First-principles data

Q: What does ωB97M-V/C-PCM//B3LYP-D4 give for In–As oxidation by HO₂⁻(aq) in InAs modeled as the In(OH)₂(H₂O)-AsH₂ cluster (stepwise oxidation mechanism, 3 additional explicit waters, etchant concentration 1 mol/L) (remark: this method missed its lab check; includes the metal's uptake of water; the metal may hold too few waters)?
A: The Gibbs free energy of association of the separated reactants into the reactant complex at 25 °C is -59.4 kJ mol⁻¹, the Gibbs energy of the intermediate relative to the separated reactants (with the bond whole and no new group other than water on the metal after the oxidant has split, 25 °C) is -290.8 kJ/mol, the Gibbs free energy of TS2 (In–As bond cleavage) relative to the separated reactants at 25 °C is -271.5 kJ mol⁻¹ and the Gibbs free energy of the product complex relative to the separated reactants at 25 °C is -314.8 kJ mol⁻¹.

Task: estimate the r²SCAN with half a core hole result for an O atom (neighbours Zn at 1.96 Å (which has 4 O), In at 2.06 Å (5 O), Zn at 2.07 Å (5 O), Zn at 2.24 Å (5 O)) in amorphous phase of In-Ga-Zn-O with 1:1:4 cation stoichiometry (non-defective cell, melt-quench realization 3, spectrum broadened by 1 eV, photon energies calibrated using the experimental ZnO peak) (remark: not checked against measurements; a learned potential made the glass).
Answer: cross section at the 1st of 3 maxima in the O K-edge NEXAFS spectrum 1.03 Mb, oxygen K-edge photoabsorption cross section at peak 2 of 3 0.92 Mb and O K-edge XANES peak cross-section (peak 3 of 3) 0.91 Mb

Q: What does LAK on r²SCAN geometries give for an O atom (bonded to 2 Ga and 1 Zn; 2.94 Å from the defect) at an O vacancy holding one H (charge +1; as H on metal; the missing O was bonded to 3 Ga; nearest metals Ga at 1.7 Å, Ga at 2.7 Å, Zn at 3.2 Å, Ga at 3.3 Å and Zn at 3.5 Å) in amorphous phase of In-Ga-Zn-O with 1:2:1 cation stoichiometry (remark: such values missed their lab check; a learned potential made the glass)?
A: The oxygen-17 quadrupolar coupling C_Q is -4.83 MHz.

Q: What does r²SCAN on HSE06 geometries give for a defect pair of a substitutional B atom and the Fe interstitial in Si (charge +1, spin 2, about Cs symmetry, nucleus: Fe with 1 B at 2.17 Å and 9 Si at 2.44 to 2.87 Å, part of the defect and with the most spin) (remark: transition-metal guests' couplings missed their lab check; the orbital term is left out, and may be large)?
A: The isotropic component of the ⁵⁷Fe A tensor is -7.99 MHz and the b(⁵⁷Fe) in A∥ = a + 2b is 1.48 MHz.

Task: estimate the ωB97M-V//ωB97X-D3(BJ) result for the gas-phase dissociative electron attachment e⁻ + B(SiH3)2 → B(SiH3)⁻ + SiH3 (remark: not checked against measurements).
Answer: 0 K thermochemical threshold energy 2.39 eV

Q: What does transition-state theory with Eckart tunneling on ωB97M-V//ωB97X-D3(BJ) give for the gas-phase abstraction Pt(MeCp)(CH3)3 + NH2 → Pt(MeCp)(CH2)(CH3)2 + NH3 (remark: not checked against measurements)?
A: The log10 of the bimolecular rate constant in cm³/(molecule·s) at 100 °C (high-pressure limit) is -16.6, the log10 of the bimolecular rate constant in cm³/(molecule·s) at 200 °C (high-pressure limit) is -16.1, the log10 of the bimolecular rate constant in cm³/(molecule·s) at 300 °C (high-pressure limit) is -15.7 and the log10 of the bimolecular rate constant in cm³/(molecule·s) at 400 °C (high-pressure limit) is -15.4.

Task: estimate the PBE0-D3(BJ)//ωB97X-D3(BJ) result for the reactant complex of the gas-phase reaction Hf(CH3O)3Cp + cyclo[OSiH2OSiH2OSiH2] → Hf(OSiH2OSiH2OSiH2(cyclo[CHCHCHCHCH]))(CH3O)3 (singlet; second reactant: a molecular model of a siloxane ring of three Si; surface modeled: silica) (remark: not checked against measurements).
Answer: enthalpy minus the summed enthalpies of the isolated reactants, all at 298 K -56.4 kJ mol⁻¹

Task: estimate the HSE06 on r²SCAN geometries result for interstitial H (charge 0; with a neutral H atom or a hole on O) in amorphous In-Ga-Zn oxide (In:Ga:Zn = 2:1:3) (remark: not checked against measurements; a learned potential made the glass; such forms are almost never the stable ones; most sites ionize in HSE06).
Answer: standard deviation of the full EPR spectrum due to In, Ga and H hyperfine coupling, averaged over 4 sites 16.7 mT, second-moment width √M2 of the whole EPR spectrum from In, Ga and H hyperfine couplings (lowest of 4 sites) 10.9 mT, square root of the second central moment of the full In, Ga and H EPR hyperfine pattern, maximum over 4 sites 22.7 mT and 1σ spread over 4 sites in the rms width of the full EPR spectrum due to In, Ga and H hyperfine splittings 5.0 mT

Task: estimate the ωB97M-V/SMD//B3LYP-D4 result for the wet-etch step in which H₃PO₄ in water breaks the Si-O bond of the SiO₂ cluster model Si(OSiH₃)₂Cl-OSiH₃ (associative pathway, 3 additional explicit waters, etchant concentration 1 mol/L) (remark: this method missed its lab check).
Answer: Gibbs free energy of association of the separated reactants into the reactant complex at 25 °C 35.0 kJ mol⁻¹, ΔG‡(TS1) vs. separated reactants (Si–O formation, 25 °C) 52.4 kJ mol⁻¹, free energy ΔG of the reaction intermediate referenced to infinitely separated reactants (adduct, 25 °C) 43.6 kJ mol⁻¹, Gibbs free energy of TS2 (Si–O bond cleavage with H transfer) relative to the separated reactants at 25 °C 79.3 kJ mol⁻¹ and Gibbs free energy of the product complex relative to the separated reactants at 25 °C 49.1 kJ mol⁻¹

Task: estimate the binary-encounter-Bethe (BEB) theory on Hartree-Fock orbitals with an ωB97M-V threshold result for gaseous ZrCpCl3 (name: trichloro(cyclopentadienyl)zirconium) (remark: not checked against measurements; Hartree-Fock's electronic state may differ from DFT's).
Answer: total electron-impact ionization cross section Q_ion(70 eV) 22.6 Å², total electron-impact ionization cross section Q_ion(100 eV) 22.0 Å², total electron-impact ionization cross section Q_ion(200 eV) 17.3 Å², total electron-impact ionization cross section Q_ion(500 eV) 10.1 Å² and total electron-impact ionization cross section Q_ion(1000 eV) 6.11 Å²

Q: What does r²SCAN ΔSCF on HSE06 geometries give for an O atom (bonded to 1 H at 0.98 Å and 2 Al at 1.80 to 1.81 Å; bonded to the added H; 0.5 Å into the amorphous SiO2 from the interface) at interstitial H (charge +1; 1.5 Å into the amorphous SiO2 from the interface) in a stack of amorphous Al₂O₃ film on amorphous SiO₂ (remark: atoms' shifts narrowly missed their lab check; one small model of the interface; includes a wider rearrangement of the stack; includes this model's interface dipole)?
A: The O 1s binding energy shift relative to the average inside the defect-free amorphous Al₂O₃ is 2.66 eV.

Q: What does DFT-r2SCAN give for an O atom (bonded to 2 In and 1 Ga at 1.84 to 2.14 Å) in amorphous phase of In-Ga-Zn-O with 5:1:3 cation stoichiometry (pristine, quenched model 2) (remark: such values missed their lab check; a learned potential made the glass)?
A: The oxygen-17 quadrupolar coupling C_Q is 5.37 MHz and the EFG asymmetry parameter η is 0.53.